We ran r2SCAN on ZrSnSi₂O₈ (I4̄) ((001) plane strained biaxially by -3%) and found that its theoretical bandgap is 4.01 eV.
We ran DD-PBE0 on Na₂ZnF₄ (I4/mmm) and found that its theoretical bandgap is 9.86 eV.